DFT results

Th3AsN3 [R-3, No. 148]
functional: HSE
calculated min. direct gap: 1.07 eV

Cu2ZnSiTe3S [P1, No. 1]
functional: HSE
calculated min. direct gap: 1.64 eV

Cs2SiS3 [C2/m, No. 12]
functional: HSE
calculated min. direct gap: 4.11 eV

ZrSnO3 [R-3, No. 148]
functional: HSE
calculated min. direct gap: 3.82 eV
calculated E_g^SOC: 2.94 eV